Computed values

Within r2SCAN+rVV10, YInS3 in P21/m is found to have a bulk modulus of 39 GPa.
MgSiTeO6 in P-31c, no. 163 was studied in r²SCAN, where its bulk modulus equals 149 GPa.
Zr3Cu4Si6 in I4/mmm, no. 139 was studied in r²SCAN, where its bulk modulus equals 142 GPa.
Within r²SCAN, ScHfTaO6 in P4_2nm, no. 102 is found to have a bulk modulus of 219 GPa.
Mn2O3F in Amm2, no. 38 was studied in r2SCAN+U, where its bulk modulus equals 142 GPa.
Within r²SCAN, BaCo2N2 in I4/mcm, no. 140 is found to have a bulk modulus of 88 GPa.
Within r²SCAN, MgMnScS4 in C2/c, no. 15 is found to have a bulk modulus of 72 GPa.
Zr3Ru4In in R-3m, no. 166 was studied in r²SCAN, where its bulk modulus equals 193 GPa.
KEuW2O8 in C2/c, no. 15 was studied in r²SCAN, where its bulk modulus equals 92 GPa.
Within r²SCAN, La4IrPd2 in C2/m, no. 12 is found to have a bulk modulus of 54 GPa.
Ca4Ag2N in I4_1/amd, no. 141 was studied in r²SCAN, where its bulk modulus equals 45 GPa.
Within r2SCAN+rVV10, MnTi2S6 in C2/m, no. 12 is found to have a bulk modulus of 38 GPa.
Ba2In4GaGe3 in P-4m2 was studied in r²SCAN, where its bulk modulus equals 47 GPa.
Within r²SCAN, YPtGa4 in Cmcm is found to have a bulk modulus of 102 GPa.
AgMn2Te4 in Fd-3m, no. 227 was studied in r2SCAN+rVV10, where its bulk modulus equals 53 GPa.
Ca2IrAl3 in P6_3/mmc, no. 194 was studied in r²SCAN, where its bulk modulus equals 84 GPa.
Within r²SCAN, YTa7O19 (yttrium heptatantalate) in P-6c2, no. 188 is found to have a bulk modulus of 201 GPa.
Within r²SCAN, MgTiAu4 in P4/mmm, no. 123 is found to have a bulk modulus of 131 GPa.
Heusler Pd2HfGa was studied in r²SCAN, where its bulk modulus equals 169 GPa.
Within r²SCAN, Pd8AuAl2 in C2/m, no. 12 is found to have a bulk modulus of 171 GPa.
Y6CoS5 in C2/m, no. 12 was studied in r²SCAN, where its bulk modulus equals 81 GPa.
When Th3P4 (I-43d) is measured, the bulk modulus is 126 GPa. Th3P4 (thorium(IV) phosphide) in I-43d, no. 220 was studied in r²SCAN, where its bulk modulus equals 111 GPa.
Cu2GaSeS2 in Cc, no. 9 was studied in r²SCAN, where its bulk modulus equals 81 GPa.
Na5NbO5 in C2/c was studied in r²SCAN, where its bulk modulus equals 61 GPa.
Within r²SCAN, TaMoC in C2/m, no. 12 is found to have a bulk modulus of 272 GPa.
Y4PdZn2Al in R-3m, no. 166 was studied in r²SCAN, where its bulk modulus equals 72 GPa.
Within r2SCAN+U, CoBO3 in R-3c, no. 167 is found to have a bulk modulus of 241 GPa.
Within r2SCAN+rVV10, Rb2Ca3Br8 in C2/m is found to have a bulk modulus of 16 GPa.
Sc2TeS in R3m, no. 160 was studied in r²SCAN, where its bulk modulus equals 86 GPa.
CaPdCuSi2 in I-4m2, no. 119 was studied in r²SCAN, where its bulk modulus equals 109 GPa.
Within r²SCAN, Ti6CN in P-31c, no. 163 is found to have a bulk modulus of 159 GPa.
CeRh3 in Pm-3m, no. 221 was studied in r²SCAN, where its bulk modulus equals 186 GPa.